Computed values

Compound & Case & Theory & Remark & Result \\
\hline
cyclo[C(CHCH)CHCHCHCHCH]* → cyclo[C(CHCH)CCHCHCHCH]* + H* on Ru(101̄5) & - & harmonic transition-state theory on r²SCAN+rVV10//rev-vdW-DF2 & the same calculation in rev-vdW-DF2 missed its lab check on barriers & log10 of the forward rate constant in s⁻¹ (200 °C) 7.1; log10 of the forward rate constant in s⁻¹ (300 °C) 8.2; log10 of the forward rate constant in s⁻¹ (400 °C) 9.0; log10 of the backward rate constant in s⁻¹ (300 °C, per site at unit coverages) 4.7 \\
N_O defect in a-In-Ga-Zn-O with a cation ratio of In:Ga:Zn = 2:1:1 & at an O site originally bonded to In at 2.02 Å, In at 2.06 Å, In at 2.12 Å & r²SCAN & a learned potential made the glass; not checked against measurements, and a related check on crystals missed; one site in one model & transition level above valence band (+1/-1) 0.75 eV \\